Simulation summary

With rev-vdW-DF2//r2SCAN+rVV10, we obtain for the reaction phenol → OPh* + H* (by O-H scission, with the H going to the surface's N) on clean TiN(100) (1.16 nm² cell) (remark: r2SCAN+rVV10 missed its lab check on barriers) an activation energy Ea referenced to the adsorbed state of 0.16 eV and an apparent activation energy relative to the separated reactants of -0.77 eV.
With LAK on r2SCAN geometries, we obtain for an O atom (bonded to 2 In and 1 Ga; 3.37 Å from the defect) at an O vacancy (charge 0; the missing O was bonded to 2 In and 1 Ga; nearest metals In at 1.5 Å, Ga at 1.9 Å, Zn at 3.0 Å, In at 3.1 Å and Ga at 3.4 Å) in amorphous InGaZnO4 of low density (4.75 g/cm³) (remark: such values missed their lab check; a learned potential made the glass; includes a lasting rearrangement of the glass) a C_Q(¹⁷O) of 4.87 MHz.
Calculations on the gas-phase dissociative ionization e⁻ + SiPh(OMe) → SiPh⁺ + OCH3 + 2 e⁻ with B2GP-PLYP-D3(BJ)//ωB97X-D3(BJ) (remark: not checked against measurements) yield a 0 K thermochemical threshold energy of 11.19 eV.
Calculations on the reaction Si-N + HCl → Si-Cl + H-N of one molecule with one Si-N bond in hydrogenated amorphous silicon carbon nitride (SiCN:H) with 39 at.% H (model composition Si36N22C28H54) (at one 1.79 Å bond picked for a low product and as typical, with the attacked Si bonded to 4 N, and the leaving N to 3 Si at angles of 112° and 127° to the bond) with PBE0-D3(BJ) on r2SCAN+rVV10 geometries (remark: the glass is a bond-switching model; the highest of 3 saddles; a higher saddle may lie on the way) yield a calculated transition-state band gap at Γ of 5.44 eV.
With r2SCAN meta-GGA, we obtain for an O atom (bonded to 2 In and 2 Ga; 3.93 Å from the defect) at interstitial H (charge -1; as a hydroxyl; nearest metals In at 2.5 Å, In at 2.7 Å, In at 2.7 Å, In at 2.7 Å and In at 2.8 Å) in amorphous In-Ga-O with In:Ga = 3:1 (remark: such values missed their lab check; a learned potential made the glass; it may ionize in a larger cell; metals trap two of the electrons, and in HSE06 such forms are almost never as stable as charge +1) a C_Q(¹⁷O) of 2.68 MHz and a quadrupolar asymmetry parameter ηQ of 0.54.
Calculations on Y-substituted Pbca ZrO2 (antipolar orthorhombic), Y/(all cations) = 6.25%, compensating O vacancy site fraction = 1.56% (clamped to the polar phase's (001) plane at -3% biaxial strain, in its own lowest orientation, one quasi-random Zr30Y2O63 cell) with r2SCAN+rVV10 yield a mean Bader net atomic charge on yttrium of 2.23 e, a mean Bader net atomic charge on zirconium of 2.68 e and a mean Bader net atomic charge on oxygen of -1.35 e.
With harmonic transition-state theory on rev-vdW-DF2, we obtain for the dissociation of adsorbed CHNH into adsorbed CH and NH on Si-terminated hexagonal MoSi2(10-11) (remark: this method missed its lab check on barriers; the barrier may be too low, as DFT didn't follow the whole path) a base-10 logarithm of the forward reaction rate constant in s⁻¹ at 200 °C of 2.0, a base-10 logarithm of the forward reaction rate constant in s⁻¹ at 300 °C of 4.0, a base-10 logarithm of the forward reaction rate constant in s⁻¹ at 400 °C of 5.5 and a 300 °C reverse rate constant per site at unit coverages, log10(k/s⁻¹) of 0.4.
Calculations on He hopping between interstitial positions in cubic Rh (Fm-3m) (path: the lowest for long-range travel) with DFT (PBEsol) (remark: this method missed its lab check) yield a migration barrier at a hydrostatic volumetric strain of -1.5% of 0.232 eV, a migration barrier at a hydrostatic volumetric strain of +1.5% of 0.180 eV, an activation energy for migration in the most favorable orientation, uniaxially stressed along [100] to -1% strain of 0.202 eV and an activation energy for migration in the most favorable orientation, uniaxially stressed along [100] to +1% strain of 0.193 eV.
With HSE06 hybrid DFT, we obtain for Mo incorporated on the Ge sublattice (Mo_Ge) in rutile GeO2 (P4_2/mnm) (in its lowest form at each charge) (remark: the supercell may bias an open shell's anisotropy; not checked against measurements) a biaxial strain coefficient of the formation energy, (001) plane, tensile strain positive, charge state q = 0 of -76 meV/% and a strain derivative of the defect formation energy under uniaxial tension along [100], charge state 0 of -21 meV/%.
With ωB97M-V/SMD//B3LYP-D4 with no outer waters, we obtain for the triply charged cation [Ce(NH3)(H2O)8]³⁺ in water (tricapped trigonal prismatic, doublet) a Wiberg bond order of the Ce–NH3 bond of 0.35, a smallest WBI between Ce and a coordinated water molecule of 0.28 and a largest Wiberg index between cerium and any aqua ligand of 0.31.
Calculations on gaseous SiH(NH2)3 (name: triaminosilane) with binary-encounter-Bethe (BEB) theory on Hartree-Fock orbitals with an ωB97M-V threshold (remark: not checked against measurements) yield a total electron ionization (EI) cross-section maximum of 10.9 Å² and an electron energy at the ionization cross section maximum of 76 eV.
Calculations on an O atom (bonded to 1 In and 2 Ga; 2.83 Å from the defect) at an O vacancy holding one H (charge +1; as H on metal; the missing O was bonded to 3 Ga; nearest metals Ga at 1.8 Å, Ga at 1.8 Å, Ga at 2.2 Å, Ga at 3.5 Å and Ga at 3.9 Å) in amorphous In-Ga-O with In:Ga = 1:5 with LAK on r2SCAN geometries (remark: such values missed their lab check; a learned potential made the glass) yield a C_Q(¹⁷O) of 4.67 MHz.
With r2SCAN meta-GGA, we obtain for vacancy-assisted Ge migration in cubic NiAl (Pm-3m) (on Al's site, paired with a vacancy of Al) (remark: this method missed its lab check; an upper bound) an activation energy of diffusion at a fixed vacancy concentration of 1.86 eV.
With DLPNO-CCSD(T)/CBS//B3LYP-D4 plus ωB97M-V/SMD solvation, we obtain for hydrolytic cleavage of the silicon–oxygen bond of the SiO2 model compound SiF3-OSiH3 by H2O in an aqueous medium (3 further explicit waters, in pure water, associative path) (remark: this method missed its lab check) a maximum Gibbs energy rise from the reactants or any minimum to a later transition state at 25 °C of 35.7 kJ mol⁻¹ and a per-bond log10 TST rate (rate in s⁻¹) in water alone at T = 25 °C of 6.5.
Calculations on N-doped ferromagnetic Co(0001) (one Co site substituted, 4.0 Å below the surface) (N relaxes off the site) with rev-vdW-DF2 (remark: this method missed its lab check on pure metals) yield a substitution energy of N for Co (N referenced to gas-phase NH3 minus 3/2 H2, Co to ferromagnetic bulk Co) of 2.69 eV.
Calculations on TaF* + H* → Ta* + HF* on an Si-terminated TaSi2(10-12) slab with harmonic transition-state theory on r2SCAN+rVV10//rev-vdW-DF2 (remark: the same calculation in rev-vdW-DF2 missed its lab check on barriers; only an estimate, as no saddle converged) yield a log10 of the forward rate coefficient in s⁻¹ per surface site at 200 °C, for unit coverages of the reactants of -17.3, a log10 of the forward rate coefficient in s⁻¹ per surface site at 300 °C, for unit coverages of the reactants of -11.6 and a log10 of the forward rate coefficient in s⁻¹ per surface site at 400 °C, for unit coverages of the reactants of -7.6.
With ωB97M-V/SMD//B3LYP-D4, we obtain for F⁻ attack on a SiH2(GeH3)-GeH3 cluster representing SiGe with Si–Ge bond rupture in aqueous medium (3 further explicit waters, etchant at 1 mol/L, an alternative to the lowest path found, associative path) (remark: this method missed its lab check; rough, as a constrained structure stands in for a saddle; ωB97M-V's barriers for Ge and SiGe are far above those from measured etch rates) a maximum Gibbs energy rise from the reactants or any minimum to a later transition state at 25 °C of 83.5 kJ mol⁻¹.
With ωB97M-V/SMD//B3LYP-D4, we obtain for the aqueous cleavage of the Si-O bond of SiF3-OB(OH)2 (a cluster model of borosilicate glass) by acid hydrolysis with H3O⁺ (3 further explicit waters, etchant at 1 mol/L, associative path) (remark: this method missed its lab check; in ωB97M-V/SMD it lies below a neighboring minimum, so is no barrier from that side; probably too high, as the hydronium must stay beside the bond) a G_rel of the 3rd TS (H transfer, T = 25 °C, zero at separated reactants) of 48.9 kJ mol⁻¹.
Calculations on the reaction O-H* + BCl3 → O-BCl2* + HCl on amorphous Si2N2O with 1.7 NH2, 3.4 OH and 3.4 NH per nm² (1.18 nm² cell, gas at 10 Pa) with transition-state theory on rev-vdW-DF2//r2SCAN+rVV10 (remark: this method missed its lab check on sticking probabilities; a lower path may exist; a proton moves first, over the path's highest saddle; its edge-sharing tetrahedra may be unusually reactive; one patch of a glass that a learned potential made; the slab has a lower form) yield a log10 of the reaction probability at 250 °C of 0.0.
Calculations on bis(tert-butylimido)bis(dimethylamido)molybdenum adsorbed on a full inhibitor layer of ethanol (bound by EtOH → C2H5O* + ½ H2; 6.7 per nm²), less one molecule per cell, on clean tungsten (110) surface (1.48 nm² cell) with rev-vdW-DF2//r2SCAN+rVV10 (remark: not checked against measurements; the reference layer relaxed to a lower form) yield a molecular E_ads, negative for exothermic adsorption of -0.70 eV.
Calculations on Al replacing Zr in the TiN(001)/m-ZrO2(010)/TiN(001) stack with 5.5 additional O per square nanometre (8.4 Å from the electrode's outer plane at interface 1, in the monoclinic ZrO2, at a site bonded to 7 O, 9.2×10¹³ per cm²) with HSE06 hybrid DFT (remark: one site in one model; a hybrid's energy for a metal is a doubtful reference; not checked against measurements) yield a formation energy at the electrode's Fermi level, against fcc Al and hcp Zr of 2.87 eV.
With r2SCAN+rVV10//rev-vdW-DF2, we obtain for Ru(Me-amd)2(CO)2 adsorbed on Ru(0001) precovered with 12.6 Si per nm² (1.59 nm² cell, Me-amd: N,N'-dimethylacetamidinate) (remark: the same calculation in rev-vdW-DF2 missed its lab check on clean surfaces; the surface itself rearranges; an adsorbed state may be short-lived; the layer has a lower arrangement that the search missed; the search may have missed a lower arrangement of the layer; it binds differently on the clean surface) a change in E_ads with respect to the pristine surface (positive = less strongly bound) of 3.29 eV.
Calculations on an adsorbed zinc cluster of 4 atoms on single-layer WSe2 (unreacted with the surface) with rev-vdW-DF2 (remark: the same calculation in r2SCAN+rVV10 missed its lab check) yield an energy of the heaped or upright form less the flat-lying form of -0.11 eV.
With r2SCAN meta-GGA, we obtain for monoclinic (P21/c) ZrO2 (clamped to the polar phase's (001) plane at +2% biaxial strain, in its own lowest orientation) (remark: not checked against measurements) a calculated electronic band gap of 4.2 eV.
Calculations on the gas-phase dissociative electron attachment e⁻ + AlCl2(NMe2) → AlCl2 + NMe2⁻ with ωB97M-V//ωB97X-D3(BJ) (remark: not checked against measurements) yield a 0 K thermochemical threshold energy of 3.58 eV.
With rev-vdW-DF2, we obtain for substitutional CH on the N site in a freestanding h-BN monolayer a preferred charge state when the Fermi level lies at the middle of the band gap of 0.00 e.
With r2SCAN-D4/SMD//B3LYP-D4, we obtain for the aqueous cleavage of the Si-O bond of C6H18O3Si3 (SMILES C[Si]1(C)O[Si](C)(C)[O:2][Si:1](C)(C)O1, between its mapped atoms) by acid hydrolysis with H3O⁺ (3 further explicit waters, etchant at 1 mol/L, associative path) (remark: this method missed its lab check; the change with temperature is unreliable; probably too high, as the hydronium must stay beside the bond) a log10(k_Eyring/s⁻¹) per bond at 80 °C with 1 mol/L etchant of -2.9 and a log10(k_Eyring/s⁻¹) per bond at 160 °C with 1 mol/L etchant of -1.7.
Calculations on Cu2TiAl (Fm-3m) (r2SCAN structure) with HSE06 hybrid DFT yield a resistivity–mean free path product, constant-λ approximation of 11.5 ×10⁻¹⁶ Ω m².
Calculations on orthorhombic LaMgRh (Pnma) (r2SCAN structure, axes b < a < c) with r2SCAN + spin-orbit coupling yield a ballistic conductance per unit area across the (111) plane of 0.312 ×10¹⁵ S/m².
With r2SCAN molecular dynamics, we obtain for a PKA on the Si sublattice of cubic Si (Fd-3m) (bonded to 4 Si, 144-atom cell at 0 K, kicked about 3° off [100], 52° from pointing at a bonded neighbour, on a line that passes 1.9 Å from the Si atom 1.4 Å ahead, one trajectory after a recoil of 15.7 eV) a time to peak potential energy of 101.7 fs, a displacement of the primary knock-on atom from its lattice site at maximum potential energy of 3.69 angstrom and a closest approach between any two silicon atoms in the cell of 1.96 angstrom.
Calculations on Co solute atom at the [001] symmetric tilt Σ5 (310) grain boundary in face-centred cubic Cu (substituting for Cu 2.1 Å from the boundary plane, one solute atom per 0.81 nm²) with r2SCAN meta-GGA (remark: this method missed its lab check) yield an energy of the segregated solute minus that of the solute on a substitutional site in bulk Cu of 0.00 eV.
With r2SCAN+rVV10, we obtain for a free-standing (100) film of 6 cation layers cut from polar orthorhombic (Pca21) HfO2 (polar axis c, with 2 × (O replaced by NH) on each face per 25 Å² cell) (remark: not checked against measurements) a σ_surf along the 5.01 Å cell vector (tension-positive convention) of -2.18 N/m, a tension-positive surface stress at right angles to the cell's 5.01 Å side of -2.40 N/m and an absolute shear surface stress along the 5.01 Å lattice vector of 3.94 N/m.